Simulation summary

Q: What does HSE06 give for the (001) face of Ca4As2S (space group I-42d) (outermost layer half a plane of S, subsurface 2 Ca, from the bulk band edges)?
A: The CBM depth below vacuum is 1.63 eV.

Q: What does r²SCAN with HSE06 band edges give for europium replacing bismuth in BiCuW2O8 (space group P-1) (defect formation energy minimized over growth conditions) (remark: further charges may be stable; Its formation energy is below zero at every Fermi level, so either the crystal takes up this defect in bulk, or a competing phase that would limit it isn't listed)?
A: The energy of defect formation with the Fermi level at the gap centre is -0.34 eV.